Simulation summary

At the DFT (PBEsol) level, MgNi₅Sn (P4/mmm, no. 123) shows a bulk modulus of 147 GPa.
At the PET-OMAD-S (machine-learned potential) level, Nb₃WTi₂C₆ (P3̄m1, no. 164) shows a bulk modulus of 270 GPa.
At the MACE-MPA-0 (machine-learned potential) level, WPd₂Ni₂ (C2/m, no. 12) shows a bulk modulus of 212 GPa.
According to MACE-MPA-0 (machine-learned potential), TaWC₂ (Imm2, no. 44) has a bulk modulus of 399 GPa.